{"compound": "baddeleyite (zirconium oxide)", "system": "point defect Mn_Zr, charge 0, spin 3/2, about C1 symmetry, nucleus: Mn with 6 O at 1.84 to 2.16 Å, part of the defect and with the most spin", "method": "hybrid DFT (HSE06)", "remark": "transition-metal guests' couplings missed their lab check; the orbital term is left out, and may be large", "⁵⁵Mn isotropic hyperfine coupling constant [MHz]": -125, "axial hyperfine constant b(⁵⁵Mn) (A∥ = A_iso + 2b) [MHz]": 4.79}